Simulation summary

compound	space group	functional	result
W-Pt compound W3Pt	Pm-3n	DFT (PBEsol)	density 19.96 g/cm^3; avg. NN distance r_NN 2.568 Å; lattice parameter along the a axis 4.990 Å; average of the 14 shortest interatomic distances from the W site 2.899 Å
Co-Al compound CoAl2	Fddd	DFT (r2SCAN)	density 4.633 g/cm^3; avg. NN distance r_NN 2.404 Å; lattice parameter along the a axis 4.661 Å; b-axis length 8.683 Å; cell length c 16.00 Å; average of the 15 shortest interatomic distances from the Al site 2.859 Å
CaIr2Al7	I4/mmm	DFT (r2SCAN)	density 5.707 g/cm^3; avg. NN distance r_NN 2.606 Å; lattice parameter along the a axis 4.245 Å; cell length c 19.81 Å; mean first-shell distance ⟨R⟩ for the Al site 2.803 Å
strontium oxide SrO3	P-42_1m	hybrid DFT (HSE06)	density 4.485 g/cm^3; avg. NN distance r_NN 1.722 Å; lattice parameter along the a axis 5.394 Å; cell length c 3.451 Å; mean first-shell distance ⟨R⟩ for the O site 1.436 Å